First-principles data

Formula  Space group  Method  Remark  Mixing enthalpy with respect to Cm Pb$_2$CdS$_2$Se and Cm Pb$_2$HgS$_2$Se [meV/atom]
HgCdPb$_4$S$_4$Se$_2$  P1, no. 1  WC  doubtful: it includes the strain energy of another functional's geometry  0.297